{"formula": "gaseous BCl2(NHMe2)", "case": "name: dichloro(dimethylamine)boron", "xc": "ωB97M-V//ωB97X-D3(BJ)", "remark": "not checked against measurements", "adiabatic electron affinity (optimised anion fragmented but still loosely held together) [eV]": 0.38}
{"formula": "ordinary Si-Si bond close to the interface of SiO2 with Si0.5Ge0.5(001) coherently strained to Si", "case": "1.6 Å into the Si0.5Ge0.5 from interface 1, total charge 0, reaction: among the atoms of Si-Si + H2O, a step that breaks Si-Si and O-H and forms Si-O, Si-H and Si-O", "xc": "r²SCAN+rVV10", "remark": "one path at one site in one model; a more direct path may be much lower; not checked against measurements", "ETS relative to neutral site + H2O(g) [eV]": 1.93}
{"formula": "Ni(dmap) adsorbed on Ni/Si-terminated NiSi(111)", "case": "dmap: 1-dimethylamino-2-propoxide", "xc": "r²SCAN+rVV10//rev-vdW-DF2", "remark": "the same calculation in rev-vdW-DF2 missed its lab check", "formation energy E_f with respect to solid nickel and gaseous CH4, H2O, NH3 and H2 [eV]": 1.80}
{"formula": "Sb_6 cluster on monolayer WS2", "case": "unreacted with the surface", "xc": "r²SCAN+rVV10", "remark": "this method missed its lab check; the flat form isn't level", "energy of the heaped or upright form less the flat-lying form [eV]": -1.92}
{"formula": "low-density non-crystalline InGaZnO4 (mass density 5.24 g/cm³)", "case": "O atom (bonded to 1 Ga and 2 Zn at 1.90 to 1.96 Å), defect-free, quenched sample 6", "xc": "LAK on r²SCAN geometries", "remark": "such values missed their lab check; a learned potential made the glass", "electric quadrupole coupling constant C_Q of the O-17 nucleus [MHz]": -2.69}
{"formula": "gas-phase reaction MoCl4(thf)2 + SiH4 → MoHCl3(thf)2 + SiH3Cl", "case": "thf: tetrahydrofuran", "xc": "transition-state theory on ωB97M(2)//PBE0-D3(BJ)", "remark": "not checked against measurements; oxidative addition wasn't searched", "log10 of the pseudo-first-order rate constant in s⁻¹ at 100 Pa of co-reactant and 200 °C": -6.9, "log10 of the pseudo-first-order rate constant in s⁻¹ at 100 Pa of co-reactant and 300 °C": -5.2, "log10 of the pseudo-first-order rate constant in s⁻¹ at 100 Pa of co-reactant and 400 °C": -4.1}
{"formula": "bare W(110)", "case": "dimethylbis(methylcyclopentadienyl)hafnium adsorbed on a full inhibitor layer of aniline (bound by aniline → C6H6N* + ½ H2; 2.0 per nm²), 1.48 nm² cell, gas at 10 Pa", "xc": "transition-state theory on rev-vdW-DF2//r²SCAN+rVV10", "remark": "not checked against measurements; with estimated vibrations", "log10 θeq of the intact molecule at 250 °C, neglecting reactions": -6.4}
{"formula": "GaP", "sg": "F-43m", "case": "Al on Ga's site at the intrinsic stacking fault on (111), charge 0, relative to its site in the bulk", "xc": "r²SCAN (VASP)", "remark": "not checked against measurements", "site energy at 0.4 Å from the fault center toward the cation face (hexagonal stacking) [eV]": -0.009, "relative energy of the site in a hexagonally stacked layer 2.8 Å from the fault centre towards the anion-terminated face [eV]": -0.003, "E_seg (cubic stacking, 3.6 Å from the fault midplane toward the cation face) [eV]": -0.008, "site energy at 5.9 Å from the fault center toward the anion face (cubic stacking) [eV]": -0.002, "E_seg (cubic stacking, 9.9 Å from the fault midplane toward the cation face) [eV]": 0.000}